Formula  Space group  Method  Remark  m_e* [m_0]
Cd7S4TeSe2  Cm  r2SCAN+D4  -  0.12
ordered AlSe0.5S0.5  R3m  r2SCAN+rVV10  -  0.49
K2Na2ThS4  C2/m  r²SCAN  doubtful  1.14
PbSrNa2Cl6  R3  TASK  -  2.30
ordered MgSn0.5Si0.5P2  I-4  AK13  -  0.66
Zr2La2O5Te2  I4/mmm  MS0  -  0.80
Na2RbH3  Immm  HSE06  -  0.67
AlLuB2O6  R-3  TM  -  1.35
Cd4BeSe5  I-4  PBEsol+D3(BJ)  -  0.08
ordered Mg0.25Hg0.25Cd0.5Te  Cm  r²SCAN  -  0.09
MgCaAsI  R-3m  rVV10  -  0.43
K5AuI2Br2  Cm  r2SCAN+rVV10  -  0.89
ordered Lu2Si0.5Ge1.5O7  R-3m  LDA  -  0.35
HgP2  Pna21  optB88-vdW  -  0.22
ordered CuAl0.5Ga0.5Cl4  C2  PBEsol  -  0.56
Al4Ga3N7  R3m  PBEsol  -  0.24
Cu2SiS3  Imm2  TM  -  0.40
InScTeS5  P1  r²SCAN  -  1.13
TiZrHfTeS5  P1  rVV10  doubtful  0.68
HgNaSbS4  I-4  PBEsol  -  0.38
Ga2B4As3Sb3  P3m1  r²SCAN  -  0.16
GaRbCl3  C2/m  r2SCAN+D3(BJ)-ATM  -  0.93
SrMg2PAs  P3m1  PBEsol  -  0.37
BaRaTe6  P-4  PBEsol  -  0.19
Cs2La2SSe3  P3m1  LDA (VWN)  -  0.62
Sr3PbO4  Amm2  r²SCAN  -  0.88
Zr3SnSSe7  P3m1  r2SCAN+D3(BJ)  -  0.48
BiInRb2IBr5  P1  MS-B86bl  -  0.27
ordered Mg0.5Zn0.5S0.25Te0.25Se0.5  Pmm2  PBEsol  -  0.14
Nb2YK3O8  P-3m1  AM05  -  0.99
ordered Mg0.5Zn0.5Se0.5Te0.5  Cc  r²SCAN  -  0.17
PtNaRbF6  P312  SOGGA  doubtful  6.21